diamond cubic Si [Fd-3m], Sn on Si's site next to Zn on Si's site, in its lowest form at each charge by DD-r²SCAN (remark: the spin is unsure) => minimum principal component of the elastic dipole tensor for q = 0 (positive = expansive) -3.3 eV, intermediate principal elastic dipole component, charge 0 (sign convention: positive = expansive) 12.9 eV, highest principal component of the elastic dipole tensor, P_max (charge state 0, positive for expansion of the host) 12.9 eV